Rh on Zr's site in amorphous Cu50Zr50, mean over sites
functional: DFT (r2SCAN)
remark: a learned potential made the glass
Rh magmom: 0.0 μ_B
shortest interatomic distance from Rh: 2.67 angstrom